First-principles data

With PBEsol+D3(BJ), we obtain for the (110) facet of Ba₃O in Cmme (6.0 Å film) a work function of 2.19 eV.
With HSE06 hybrid DFT, we obtain for a slab cut parallel to the (112̄0) plane of In₂CoNiSb₂ (about 9 Å thick ({110} on the underlying cubic axes), with Au for the outermost Co) (remark: doubtful) a work function of 4.30 eV.
With HSE06 hybrid DFT, we obtain for the (010) facet of Zr₃Ti₂N₅ in Immm (4.4 Å film) a work function of 2.47 eV.
Calculations on Bi at the Hf position (BiHf) (site 1 of 3) in a sheet of Hf₃ZrSeTe₇ (1 in 12) with r2SCAN meta-GGA (remark: doubtful) yield a work function of 5.22 eV.
Calculations on the (110) facet of Mo₄Cr in I4/m (4.9 Å film) with HISS yield a work function of 4.32 eV.
With optB88-vdW, we obtain for a sheet of Ta2CSeTe in P3m1 (1 layer) (remark: doubtful) a work function of 5.28 eV.
With r2SCAN meta-GGA, we obtain for the (0001) surface of Ni2Sn3 in P63/mmc (18.5 Å film) a work function of 4.02 eV.
With HSE06 hybrid DFT, we obtain for the (010) facet of Sc₆As₂S in C2/m (7.4 Å film) a work function of 3.17 eV.
With r2SCAN meta-GGA, we obtain for the (110) surface of La4YGa5 in P4/mmm (10.3 Å film) a work function of 2.87 eV.
With WC, we obtain for the (001) facet of BaPdGe in P2₁3 (6.7 Å film) a work function of 2.60 eV.
With r2SCAN meta-GGA, we obtain for the (10-10) surface of YNiIn in P-62m (12.7 Å film) a work function of 3.30 eV.
With HSE06 hybrid DFT, we obtain for the (100) facet of Zr₂TaGe₂ in P4/mbm (6.9 Å film) a work function of 3.78 eV.